- monoclinic HfO2 (space group P21/c), Al on Hf's site next to interstitial H, net spin 1 μB at charge -1 and 0 μB at charge -2, in a metastable form at charge -1: HSE06 (remark: one charge is never the lowest (negative U); it has rearranged away from the named sites; one vibration describes it poorly; the host also self-traps holes; such barriers missed their lab check, and real ones can be far lower) hole capture barrier from Marcus theory (initial charge state -2) 0.12 eV